DFT results

| Crystal | Symmetry | Case | Method | Remark | E_form [eV] |
|---|---|---|---|---|---|
| trigonal Ti2Si | P31m, No. 157 | neutral Vac_Si (site 2 of 2), 27-atom simulation cell, Si-rich chemical potentials | HSE06 hybrid DFT | doubtful: it includes the strain energy of another functional's geometry | 4.01 |
| trigonal Ga2B4As3Sb3 | P3m1, No. 156 | neutral As_B (site 2 of 4), 36-atom cell, μ_i = μ_i(pure element) | HSE06 hybrid DFT | doubtful: it includes the strain energy of another functional's geometry | 2.18 |
| monoclinic Cd8SSeTe6 | Cm, No. 8 | neutral Vac_Cd (site 2 of 8), 32-atom cell, μ_i = μ_i(pure element) | PET-OMat-S (machine-learned potential) | - | 2.48 |
| tetragonal Cu6YGe2 | P4/mmm, No. 123 | neutral B_i, 36-atom cell, μ_i = μ_i(pure element) | HSE06 hybrid DFT | doubtful: it includes the strain energy of another functional's geometry | 1.94 |
| GaIn2TeSe2 | - | neutral Vac_Ga (next to 1 In, 2 Se and 1 Te) in a sheet, 36-atom cell, μ_i = μ_i(pure element) | DFT (PBEsol) | - | 1.88 |
| monoclinic GeGa4Se7 | Pc, No. 7 | neutral Vac_Se (site 6 of 7), 48-atom cell, μ_i = μ_i(pure element) | r2SCAN meta-GGA | - | 2.04 |
| AgSn4Sb5 | I4/mmm | neutral Sn-on-Ag antisite, 50-atom cell, from the pure elements | PET-OMat-S (machine-learned potential) | - | -0.44 |
| tetragonal Ga7PdY2 | P-4m2, No. 115 | neutral Ga_Y, 30-atom cell, μ_i = μ_i(pure element) | HSE06 hybrid DFT | doubtful: it includes the strain energy of another functional's geometry | 2.85 |